Computed values

Task: estimate the r²SCAN+rVV10//rev-vdW-DF2 result for atomic Cl adsorbed on Al/Ru-terminated RuAl(110) (remark: the same calculation in rev-vdW-DF2 missed its lab check on binding energies; the slab's lower magnetic state isn't used).
Answer: harmonic free energy of adsorption at 10 Pa (200 °C) -2.81 eV, harmonic free energy of adsorption at 10 Pa (300 °C) -2.61 eV and harmonic free energy of adsorption at 10 Pa (400 °C) -2.40 eV

Task: estimate the optB88-vdW//rev-vdW-DF2 result for CF2CCHCCF on θ-CuAl2(101), Al/Cu termination (remark: the same calculation in rev-vdW-DF2 missed its lab check on binding energies).
Answer: harmonic free energy of adsorption at 10 Pa (200 °C) -2.40 eV, harmonic free energy of adsorption at 10 Pa (300 °C) -2.07 eV and harmonic free energy of adsorption at 10 Pa (400 °C) -1.75 eV